Computed values

OFR2 gives monoclinic Mo1 S6 Sn1 Zr1 [Cm] a computed E_gap of 0.00 eV.
r²SCAN predicts that rhombohedral In3 Sc3 Se8 Sn1 [R-3m] (1 GPa) has a volume change of -3.060 %.
PBEsol gives a sheet of cadmium diiodide a heat of formation of -0.77 eV atom⁻¹.
r²SCAN predicts that orthorhombic In2 Ir2 Ni1 Si1 Ti3 [Amm2] (Pm-type order, 55% pairs of dissimilar atoms) has a computed E_gap of 0.00 eV.
LDA gives rock salt cobaltous oxide (under biaxial strain of +0.8% in the (110) plane) (remark: not the ground state) a DOS near E_F (about ±0.2 eV) of 1.980 states/eV per atom, an average Fermi velocity of 1.643 10⁵ m/s, a degree of spin polarisation around E_F of -66.48 % and a maximum atom-resolved spin moment of 2.090 μ_B. In the lab, unstrained CoO (rock salt, Fm-3m) shows an ordered moment of 3.8 μB (for Co).
TM predicts that cubic Ir1 Sb1 Te1 [P213] has an orientationally averaged effective hole mass (harmonic average) of 0.276 m0.
r²SCAN predicts that orthorhombic Co8 Fe3 Ir3 [Cmmm] (+3% uniaxial strain parallel to [010]) has an atomic volume of 12.1 A^3/atom.
r²SCAN predicts that HfCoAl5 [P4/mmm] has a DOS near E_F (about ±0.2 eV) of 0.303 states/eV per atom.
PBEsol gives orthorhombic dicalcium stannate [Pbam] a computed smallest valence-to-conduction band gap at the same k-point of 2.841 eV. Experimentally, Ca2SnO4 (Pbam) has a band gap of 5.05 eV.
PBEsol gives trigonal diindium selenide [P-3m1] a heat of formation of -0.29 eV atom⁻¹.
r²SCAN+rVV10 predicts that Tl2SnF2Cl4 [C2/m] (+2% biaxial strain in the (001) plane) has an electron effective mass m* of 0.82 m0.
rMS-RPBEl gives cubic yttrium monobismuthide [Pm-3m] an atomic volume of 29.4 A^3/atom.
PET-OMat-S (machine-learned potential) predicts that orthorhombic Ge1 In2 Sn1 Sr3 [Imm2] has a G_VRH of 20.88 GPa, an E_VRH of 52.34 GPa, a Poisson's ratio (Voigt–Reuss–Hill average) of 0.253, a longitudinal wave speed c_L in a polycrystal of 3.586 km/s, a polycrystalline transverse sound velocity of 2.062 km/s and a θ_D from the mean sound velocity of 212.5 K.
EAM (force field) gives cubic Al1 Pt7 [Fm-3m] (+3% uniaxial strain parallel to [111]) an atomic volume of 15.2 A^3/atom.
PBEsol predicts that monoclinic Co1 Fe1 Ni10 Pd4 [C2/m] has a distance from nickel to the closest atom in its first coordination shell of 2.423 Å and a longest Ni–neighbour distance in the first coordination sphere of 2.619 Å.
PBEsol gives cubic Pt7 Zr1 [Fm-3m] (+3% strain along the [111] axis, no transverse cell relaxation) a DOS near E_F (about ±0.2 eV) of 1.015 states/eV per atom, an E(ε) − E(0) of 15.59 meV atom⁻¹ and a σ (uniaxial, tension positive) of 10.42 GPa.
PET-OMat-S (machine-learned potential) predicts that tetragonal Hf2 Pb3 S7 [I4/mmm] has a heat of formation of -0.88 eV atom⁻¹.
PBEsol predicts that brannerite-type zinc metavanadate (+1% uniaxial strain parallel to [001]) has an orientationally averaged effective hole mass (harmonic average) of 1.268 m0.
HSE06 gives tetragonal Ba1 P1 Pt2 [I41/amd] (under biaxial strain of +4.5% in the (110) plane) an atomic volume of 26.9 A^3/atom.
PET-OMat-S (machine-learned potential) gives cubic Ir1 Mo3 N1 [Pm-3m] an atomic volume of 13.6 A^3/atom.
WC gives cubic manganic fluoride [Pm-3m] (ferromagnetic order) a total magnetic moment per atom of 1.00 Bohr magnetons per atom.
r²SCAN gives rhombohedral Co4 Ir3 [R3m] (-2% uniaxial strain parallel to [1-100]) a total magnetic moment per atom of 1.17 Bohr magnetons per atom.
r²SCAN predicts that orthorhombic Al1 Cu1 W1 [Imma] has a computed E_gap of 0.00 eV.
PBEsol gives tetragonal Cd2 Hg2 Se5 Zn1 [I-4m2] a heat of formation of -0.42 eV atom⁻¹.